DFT results

* uncoated TiN(100) substrate, ordered monolayer of the alkyne C6H10 (R-C≡CH → RCC* + ½ H2, R = butyl), molecular coverage 4.48 nm⁻², 2 per periodic cell: r2SCAN+rVV10 on rev-vdW-DF2 geometries (remark: this kind of calculation missed its lab check; such changes were mostly too negative) ΔΦ 1.03 eV
* pristine (100) facet of Cu, ordered monolayer of the phosphonic acid C10H6F17O3P (R-PO(OH)2 → RPO3* + H2, R = 1H,1H,2H,2H-perfluorodecyl), molecular coverage 2.63 nm⁻², 1 per periodic cell: r2SCAN+rVV10 on rev-vdW-DF2 geometries (remark: this kind of calculation missed its lab check; such changes were mostly too negative) ΔΦ 1.62 eV
* bare Mo(110), ordered monolayer of the phosphonic acid C4H11O3P (R-PO(OH)2 → RPO3H* + ½ H2, R = butyl), 3.58 molecules per nm², 1 per cell: rev-vdW-DF2 (remark: this kind of calculation missed its lab check; such changes were mostly too negative) ΔΦ -1.81 eV
* pristine (0001) facet of Ru, ordered monolayer of the alcohol C4H10O (R-OH → RO* + ½ H2, R = butyl), molecular coverage 4.54 nm⁻², 2 per periodic cell: r2SCAN+rVV10 on rev-vdW-DF2 geometries (remark: this kind of calculation missed its lab check; such changes were mostly too negative) ΔΦ -1.74 eV
* bare monoclinic HfO2(-111) substrate, ordered monolayer of the thiol C2H6S (R-SH → RS* + H*, R = ethyl, H* on a surface anion), molecular coverage 2.29 nm⁻², 1 per periodic cell: r2SCAN+rVV10 on rev-vdW-DF2 geometries (remark: this kind of calculation missed its lab check; such changes were mostly too negative) work function change upon coating (vacuum level shift, no band bending) -0.76 eV
* bare rutile TiO2(110), ordered monolayer of the phosphonic acid C8H19O3P (R-PO(OH)2 → RPO3H* + H*, R = octyl, H* on a surface anion), 2.61 molecules per nm², 1 per cell: optB88-vdW on rev-vdW-DF2 geometries (remark: this kind of calculation missed its lab check; sensitive to the slab's thickness; such changes were mostly too negative) work function change upon coating (vacuum level shift, no band bending) -1.19 eV
* bare monoclinic WO3(001) substrate, ordered monolayer of the carboxylic acid C9H18O2 (R-COOH → RCOO* + H*, R = octyl, H* on a surface anion), molecular coverage 1.84 nm⁻², 1 per periodic cell: rev-vdW-DF2 (remark: this kind of calculation missed its lab check; such changes were mostly too negative; protons moved, so the layer isn't quite the equation's product) work function change upon coating (vacuum level shift, no band bending) -1.28 eV
* bare (0001) surface of α-Al2O3, ordered monolayer of the thiol C6H6S (R-SH → RS* + H*, R = phenyl, H* on a surface anion), molecular coverage 3.41 nm⁻², 2 per periodic cell: r2SCAN+rVV10 on rev-vdW-DF2 geometries (remark: this kind of calculation missed its lab check; such changes were mostly too negative) work function change upon coating (vacuum level shift, no band bending) 0.06 eV
* pristine (110) facet of W, ordered monolayer of the amine C10H6F17N (R-NH2 → RNH2*, R = 1H,1H,2H,2H-perfluorodecyl), molecular coverage 3.54 nm⁻², 1 per periodic cell: rev-vdW-DF2 (remark: this kind of calculation missed its lab check; such changes were mostly too negative) ΔΦ -1.36 eV
* uncoated Cu2O(111) substrate, ordered monolayer of the phosphonic acid C11H25O4P (R-PO(OH)2 → RPO3H* + H*, R = 11-hydroxyundecyl, H* on a surface anion), molecular coverage 4.84 nm⁻², 3 per periodic cell: BEEF-vdW on rev-vdW-DF2 geometries (remark: this kind of calculation missed its lab check; such changes were mostly too negative; a non-stoichiometric surface may be more stable; not every molecule is bonded to the surface; protons moved, so the layer isn't quite the equation's product; includes a rearrangement of the surface) work function change upon coating (vacuum level shift, no band bending) 0.03 eV